First-principles data

Mo(CH2CHCH2)Cp(CO)2 adsorbed on Mo(110) precovered with 11.4 O per nm² (1.75 nm² cell) was studied in optB88-vdW//rev-vdW-DF2 (remark: the same calculation in rev-vdW-DF2 missed its lab check on clean surfaces; the layer rearranges into a higher form than its reference, and a lower one may exist; it may split as it lands; the layer has a lower arrangement that the search missed), where its coverage-induced change in adsorption energy from the clean surface (positive if weaker) equals 3.51 eV.

Ru(CO)4 adsorbed on Ru(0001) precovered with 7.9 CO per nm² (1.02 nm² cell) was studied in r2SCAN+rVV10//rev-vdW-DF2 (remark: the same calculation in rev-vdW-DF2 missed its lab check on clean surfaces; a ligand is bound by another atom than usual; an adsorbed state may be short-lived; it may split as it lands), where its coverage-induced change in adsorption energy from the clean surface (positive if weaker) equals 0.90 eV.